First-principles data

[r2SCAN+rVV10] otherwise H-terminated Ge(110), reaction SiH2Cl2(g) → SiH2Cl* + Cl* (dissociative adsorption) at two bonded surface atoms (bare Ge and bare Ge), cell cross-section 1.36 nm² parallel to the surface: Si-Ge distance at the transition state (a bond that the reaction forms) = 2.67 Å, Cl-Ge distance at the transition state (a bond that the reaction forms) = 2.41 Å, Si-Cl distance at the transition state (a bond that the reaction breaks) = 2.35 Å, lower bound on the transition state's imaginary frequency = 129 cm-1
[r2SCAN+rVV10] hydrogen-passivated Si0.5Ge0.5(100)-(2×1) surface with a single H on every dimer atom, reaction SiH4 → SiH3* + H* (opening one of the surface's Si-Ge bonds), cell footprint 1.22 nm² (remark: one random arrangement of the alloy): Si-Ge distance at the transition state (a bond that the reaction forms) = 3.33 Å, H-Si distance at the transition state (a bond that the reaction forms) = 1.72 Å, Si-H distance at the transition state (a bond that the reaction breaks) = 1.55 Å, Ge-Si distance at the transition state (a bond that the reaction breaks) = 3.48 Å, lower bound on the transition state's imaginary frequency = 155 cm-1